Computed values

| formula | symmetry | system | method | remark | result |
|---|---|---|---|---|---|
| Fm-3m PbSe(110) on F-43m ZnTe(110) | - | - | r2SCAN+rVV10 with HSE06 band edges | this method missed its lab check | valence offset (film less substrate) 0.11 eV; conduction offset (film less substrate) -1.77 eV |
| pseudowollastonite-type BaGeO$_3$ | - | Co$_{\mathrm{Ge}}$ center, site 8f at 0.12 0.46 0.25 | r2SCAN with HSE06 band edges | - | transition level above valence band (+2/+1) 0.37 eV |
| Ca$_2$Pt$_3$In | R-3m, #166 | - | r²SCAN | - | field gradient Vzz (Pt) -24.0 ×10²¹ V/m²; field gradient's asymmetry (Pt) 0.47 |
| Cl₂Cs₂S₂U | I4/mmm | - | r2SCAN+rVV10 | - | cohesive energy 4.39 eV/atom; density 4.35 g/cm³ |
| palmierite-type Sr$_3$V$_2$O$_8$ (0001) covered by α-AlAsO$_4$ (0001) | - | - | r2SCAN+rVV10 | - | interface dipole 2.82 eV |
| CH10AlFN2O6P2 | Cmcm | Si on Al's site | r2SCAN+rVV10 with HSE06 band edges | - | transition level above valence band (+1/0) 6.13 eV; transition level below conduction band (+1/0) 1.21 eV; transition level above valence band (0/-1) 6.13 eV; transition level below conduction band (0/-1) 1.21 eV |
| stannite-type Cu$_2$MnGeTe$_4$ | - | - | r2SCAN + spin-orbit coupling | - | orbital moments (spins along [0 −0.09 1], Mn) 0.030 μB; orbital moments (spins along a, Mn) 0.021 μB |
| ordered LiTa$_{0.25}$Nb$_{0.75}$O$_3$ | R3, #146 | Ti$_{\mathrm{Ta}}$ center | r2SCAN with HSE06 band edges | - | unpaired electrons (charge +1) 0.00 |
| Ba5SrO6 | C2/m | interstitial Ba, in the growth that favours it most | r2SCAN with HSE06 band edges | further charges may be stable | formation energy with Fermi level at valence band top (charge +2) -2.56 eV; formation energy with Fermi level at valence band top (charge +1) 0.91 eV; formation energy with Fermi level at valence band top (charge 0) 4.38 eV |
| ZnS | P6$_3$mc, #186 | n-type carriers | HSE06 + spin-orbit coupling | - | highest power factor over relaxation time (600 K) 4.7 ×10¹⁰ W/(m K² s); highest power factor over relaxation time (900 K) 8.2 ×10¹⁰ W/(m K² s) |
| cubic Hf$_3$N$_4$ | I-43d, #220 | Nb$_{\mathrm{Hf}}$ center | r2SCAN with HSE06 band edges | - | transition level above valence band (+1/0) 1.91 eV; transition level below conduction band (+1/0) 0.04 eV |
| Sr$_3$Ga$_2$P$_4$ | Pnnm, #58 | p-type carriers | HSE06 + spin-orbit coupling | - | Seebeck coefficient at 300 K (doping 1e+21 per cm³) 25 μV/K |
| Ag₂Cl₈IrRb | P1̄ | 193Ir Mössbauer parameters | r2SCAN+rVV10 | - | quadrupole splitting (Ir) -2.03 mm/s; field gradient Vzz (Ir) -12.5 ×10²¹ V/m²; field gradient's asymmetry (Ir) 0.55 |
| trigonal Ag$_2$BaS$_2$ (0001) covered by cubic SiGe (110) | - | - | r2SCAN+rVV10 | - | interface dipole 0.56 eV |
| Fe(SeO$_3$)$_2$ | P2$_1$/c, #14 | - | r2SCAN + spin-orbit coupling | - | magnetic anisotropy constant 0.71 MJ/m³; magnetic anisotropy energy 0.59 meV per magnetic atom; magnetic anisotropy field 5.1 T; magnetic hardness parameter 2.70; bound on the energy product 24 kJ/m³ |
| Lu3Au3Sb4 | I-43d | - | r²SCAN | - | field gradient Vzz (Au) 2.04 ×10²¹ V/m²; field gradient's asymmetry (Au) 0.00 |
| rhombohedral LaAlO$_3$ | - | V$_{\mathrm{Al}}$-Ca$_{\mathrm{La}}$ associate | HSE | the host may rearrange around Ca_La–v_Al(0); a level of Ca_La–v_Al may be missing | metastable transition level above valence band (0/-1) 1.52 eV; metastable transition level below conduction band (0/-1) 3.95 eV |
| Sr$_5$PdAu$_2$ | I4/mcm, #140 | - | r²SCAN | - | lowest plasmon 4.72 eV; width of clear window above plasmon 0.00 eV |
| Ba4Ta2O9 | P63/m | W on Ta's site | r2SCAN with HSE06 band edges | further charges may be stable | emission width at 300 K (hole capture at charge 0) 0.68 eV |
| FeRh$_2$Pt$_8$ | C2/m, #12 | - | r²SCAN | - | field gradient's asymmetry (Fe) 0.27; field gradient's asymmetry (Rh) 0.02 |
| PdB$_2$O$_4$ | I-42d, #122 | Ge$_{\mathrm{B}}$ center, site 8d at 1.0 0.25 0.12, in the growth that favours it most | r2SCAN with HSE06 band edges | further charges may be stable | formation energy with Fermi level in mid gap 1.92 eV |
| Pd$_2$PtGa$_8$ | C2/m, #12 | - | r²SCAN | - | field gradient Vzz (Pt) 4.45 ×10²¹ V/m²; field gradient's asymmetry (Pt) 0.02 |
| I-42d SiO2(110) on P63mc CdSe(11-20) | - | - | r2SCAN+rVV10 | - | work of separation 0.19 J/m²; shortest distance across 2.70 Å; interface dipole -0.48 eV |
| Mn$_3$VSe$_4$ | Cmm2, #35 | - | r2SCAN+rVV10 | - | mean Bader basin volume (Mn) 14.7 Å³; mean Bader basin volume (V) 12.4 Å³; mean Bader basin volume (Se) 35.0 Å³ |
| LaY2As2 | P4/mbm | - | r2SCAN+rVV10 | - | field gradient Vzz (Y) 3.76 ×10²¹ V/m²; field gradient's asymmetry (Y) 0.05 |
| CaIrZnGe$_2$ | I-4m2, #119 | - | r²SCAN | - | quadrupole coupling size (Ir) 148 MHz; highest NQR line (Ir) 73.9 MHz |
| MnNiPdPt | Pmmm, #47 | - | r²SCAN | - | field gradient Vzz (Pt) 4.72 ×10²¹ V/m²; field gradient's asymmetry (Pt) 0.40 |
| Ca$_2$HgTe$_4$O$_{10}$Cl$_2$ | P-1, #2 | - | r²SCAN | - | field gradient Vzz (Hg) -14.1 ×10²¹ V/m²; field gradient's asymmetry (Hg) 0.02 |
| CaZn13 | Fm-3c | - | r²SCAN | - | lowest plasmon 11.43 eV |
| YAgSe$_2$ | P2$_1$2$_1$2$_1$, #19 | - | HSE06 + spin-orbit coupling | - | undoped Seebeck coefficient (a, 900 K) -517 μV/K; undoped Seebeck coefficient (b, 900 K) 632 μV/K; undoped Seebeck coefficient (c, 900 K) 811 μV/K |
| GaIrS | Pmn2$_1$, #31 | recoil-free γ-ray resonance absorption by iridium-193 | r²SCAN | - | quadrupole splitting (Ir) 5.07 mm/s; field gradient Vzz (Ir) 31.1 ×10²¹ V/m²; field gradient's asymmetry (Ir) 0.59 |
| AlIrF6 | R-3 | - | r²SCAN | - | electron polaron mass 18 m_e |